Calculated properties

At the DFT (r2SCAN) level, BiCaSbO<sub>6</sub> (P-31c, No. 163) shows an rms displacement of Ca along c at 298 K of 0.079 Å, a 298 K rms displacement ⟨u_⊥c²⟩^(1/2) of calcium atoms of 0.088 Å, an rms displacement of Bi along c at 298 K of 0.084 Å, a 298 K rms displacement ⟨u_⊥c²⟩^(1/2) of bismuth atoms of 0.061 Å, an rms displacement of Sb along c at 298 K of 0.079 Å and a 298 K rms displacement ⟨u_⊥c²⟩^(1/2) of antimony atoms of 0.061 Å.

At the r²SCAN+rVV10 level, BaSrVS4 (P21/m) shows a √⟨u_a²⟩ of V at 298 K of 0.104 Å, an RMS atomic displacement (V, b axis, 298 K) of 0.110 Å, an rms displacement of V along c at 298 K of 0.098 Å, a √⟨u_a²⟩ of S at 298 K of 0.127 Å, an RMS atomic displacement (S, b axis, 298 K) of 0.144 Å and an rms displacement of S along c at 298 K of 0.118 Å.

According to DFT (r2SCAN), stannite-type ZnCu<sub>2</sub>SiSe<sub>4</sub> has an rms displacement of Se along c at 298 K of 0.093 Å and a 298 K rms displacement ⟨u_⊥c²⟩^(1/2) of selenium atoms of 0.095 Å.

At the r²SCAN+rVV10 level, SrGaAlSe4 (P4/nbm) shows an rms displacement of Se along c at 298 K of 0.096 Å and a 298 K rms displacement ⟨u_⊥c²⟩^(1/2) of selenium atoms of 0.107 Å.

At the DFT (r2SCAN) level, junitoite (CaZn<sub>2</sub>Si<sub>2</sub>O<sub>7</sub>·H<sub>2</sub>O) shows a √⟨u_a²⟩ of H at 298 K of 0.179 Å, an RMS atomic displacement (H, b axis, 298 K) of 0.174 Å, an rms displacement of H along c at 298 K of 0.150 Å, a √⟨u_a²⟩ of Si at 298 K of 0.071 Å, an RMS atomic displacement (Si, b axis, 298 K) of 0.075 Å and an rms displacement of Si along c at 298 K of 0.070 Å.

According to DFT (r2SCAN), heidornite (Na<sub>2</sub>Ca<sub>3</sub>B<sub>5</sub>O<sub>18</sub>S<sub>2</sub>H<sub>2</sub>Cl) has a √⟨u_a²⟩ of H at 298 K of 0.144 Å, an RMS atomic displacement (H, b axis, 298 K) of 0.206 Å, an rms displacement of H along c at 298 K of 0.135 Å, a √⟨u_a²⟩ of B at 298 K of 0.069 Å, an RMS atomic displacement (B, b axis, 298 K) of 0.077 Å and an rms displacement of B along c at 298 K of 0.085 Å.

At the DFT (r2SCAN) level, schafarzikite-type MgSb<sub>2</sub>O<sub>4</sub> shows an rms displacement of Mg along c at 298 K of 0.075 Å, a 298 K rms displacement ⟨u_⊥c²⟩^(1/2) of magnesium atoms of 0.097 Å, an rms displacement of Sb along c at 298 K of 0.091 Å, a 298 K rms displacement ⟨u_⊥c²⟩^(1/2) of antimony atoms of 0.096 Å, an rms displacement of O along c at 298 K of 0.086 Å and a 298 K rms displacement ⟨u_⊥c²⟩^(1/2) of oxygen atoms of 0.118 Å.

At the DFT (r2SCAN) level, W<sub>2</sub>NdRbO<sub>8</sub> (C2/c, No. 15) shows a √⟨u_a²⟩ of Rb at 298 K of 0.114 Å, an RMS atomic displacement (Rb, b axis, 298 K) of 0.112 Å, an rms displacement of Rb along c at 298 K of 0.111 Å, a √⟨u_a²⟩ of Nd at 298 K of 0.073 Å, an RMS atomic displacement (Nd, b axis, 298 K) of 0.064 Å and an rms displacement of Nd along c at 298 K of 0.069 Å.